First-principles data

Si(OH)₂F–OSi(OH)₃ + H2O (aqueous Si–O cleavage, SiO₂ cluster model), extra explicit H2O: 6, medium: pure water, mechanism: associative | LC-ωPBE-D3(BJ)/SMD//B3LYP-D4 (remark: this method missed its lab check) | Gibbs free energy barrier at 25 °C (largest rise from the reactants or any preceding minimum): 42.7 kJ mol⁻¹ | log10(k_Eyring/s⁻¹) per bond at 25 °C in pure water: 5.3
zinc-blende BP (F-43m), interstitial Co, charge +1, 2 unpaired electrons, no free-carrier scattering, 1e20 defects/cm³ | r²SCAN + T-matrix and Boltzmann transport (remark: this method missed its lab check on dopants that give free carriers; leaves out scattering by the defect's spin or reorientation) | mean phonon-defect scattering rate at 1.5 THz (force-constant perturbation only): 0.0080 ns⁻¹ | mean phonon-defect scattering rate at 2 THz (force-constant perturbation only): 0.026 ns⁻¹ | mean phonon-defect scattering rate at 3 THz (force-constant perturbation only): 0.15 ns⁻¹ | mean phonon-defect scattering rate at 4 THz (force-constant perturbation only): 0.56 ns⁻¹ | mean phonon-defect scattering rate at 6 THz (force-constant perturbation only): 6.8 ns⁻¹ | mean phonon-defect scattering rate at 8 THz (force-constant perturbation only): 49 ns⁻¹
amorphous Ga-Zn oxide (Ga:Zn = 5:1), O atom (bonded to 2 Ga and 1 Zn at 1.80 to 2.11 Å), defect-free, quenched sample 7 | HSE06 on r²SCAN geometries (remark: such values missed their lab check; a learned potential made the glass) | C_Q(¹⁷O): 4.83 MHz
homogeneous gas reaction in which MoF₅ and SiCl₄ swap ligands to yield MoClF₄ and SiCl₃F | PW6B95-D3(BJ)//ωB97X-D3(BJ) (remark: not checked against measurements) | reaction enthalpy ΔHr (298 K): -57.4 kJ mol⁻¹
CuAu-ordered GaAlAs₂ (#115), iron at an interstitial site, ordered alloy | HSE (remark: a lower state may be missing; this method missed its lab check) | lowest stable defect charge state: 0.00 e
rhombohedral LaAlO3 (R-3c), interstitial Au, in the growth that favours it most, with chemical potentials relative to the elements of 0 eV for Au | r²SCAN with HSE06 band edges (remark: a lower state may be missing; an unsure finite-size correction; not checked against measurements) | charge-state +3 formation energy (EF at the VB maximum): 2.57 eV
amorphous phase of In-Ga-Zn-O with 4:1:1 cation stoichiometry, H atom (neighbours Zn at 1.73 Å (which has 4 O), Ga at 1.74 Å (4 O); nearest O at 2.52 and 2.57 Å) at an O vacancy with one H 3.6 Å away (charge -1; as H on metal; the missing O was bonded to 2 In, 1 Ga and 1 Zn; the metals nearest to the vacant site are Zn at 1.8 Å, In at 1.8 Å, Zn at 2.5 Å, In at 2.7 Å and In at 3.5 Å) | HSE06 on r²SCAN geometries (remark: such values missed their lab check, which had only other elements; a learned potential made the glass; it may ionize in a larger cell; metals trap two of the electrons, and in HSE06 such forms are almost never as stable as charge +1) | nuclear quadrupole coupling constant C_Q of ²H: 0.054 MHz | quadrupolar asymmetry parameter ηQ: 0.31
otherwise clean GaSb(110), reaction C(CH3)3* → H* + CH2C(CH3)2(g) (β-hydride elimination; the group's β H atom goes to a surface Sb atom that is bonded to its site) at two bonded surface atoms (Ga-C(CH3)3 and bare Sb), 1.58 nm² cell | rev-vdW-DF2//r²SCAN+rVV10 (remark: not checked against measurements) | reaction energy to the separated products: 1.28 eV | pre-desorption reaction energy (to adsorbed products): 1.34 eV | energy needed to release the adsorbed product into the gas phase: -0.06 eV
Ge(001)-(2×1) with all other surface sites capped by H, reaction H* + Cl* → HCl(g) (recombinative desorption) at neighbouring atoms of two dimers in one row (Ge-H and Sn-Cl), periodic surface cell, 2.56 nm² | rev-vdW-DF2//r²SCAN+rVV10 (remark: r2SCAN+rVV10 missed its lab check on barriers; no saddle was found) | Ea: 1.69 eV
perovskite BaTiO3 with 1 Zn for Ti and 2 Ta for Ti in 8 formula units, lowest arrangement found, stress-free, space group Cm, pseudocubic axes a ≤ b ≤ c | LDA (remark: the same calculation in PBEsol on the r2SCAN+rVV10 structure missed its lab check) | high-frequency dielectric constant along a: 5.74 | ε∞ along b: 5.74 | clamped-ion dielectric constant in the c direction: 5.70
silicon-I, substitutional arsenic impurity next to a substitutional arsenic impurity, total spin moment of 0 μB in the +2 charge state and 1 μB in the +1 charge state | r²SCAN (remark: the pair isn't bound at some charges; such values missed their lab check) | photoluminescence linewidth at 0 K for recombination of a conduction-band electron with the defect in charge state +2: 0.10 eV
the reaction Ir(acac)(CO)2* → Ir(acac)(CO)* + CO* on Ir(111) precovered with 2.5 acac per nm², 1.61 nm² cell, acac: acetylacetonate | harmonic transition-state theory on optB88-vdW//rev-vdW-DF2 (remark: the same calculation in rev-vdW-DF2 missed its lab check on clean surfaces' barriers; may be too fast, as any rise to the separated fragments isn't counted) | decadic logarithm of the forward rate coefficient in s⁻¹ at 200 °C: 11.2 | decadic logarithm of the forward rate coefficient in s⁻¹ at 300 °C: 11.6 | decadic logarithm of the forward rate coefficient in s⁻¹ at 400 °C: 11.9 | log₁₀ of the reaction probability per gas-surface collision at 300 °C, without blocking by the layer: 0.0